[DFT-PBEsol] Sb4As2SeS2 (C2/m, monoclinic) (remark: doubtful: the cell and its end members may not have kept one structure): ΔH_mix relative to Sb4As2Se3 (C2/m) and Sb4As2S3 (C2/m) = 3.011 meV per atom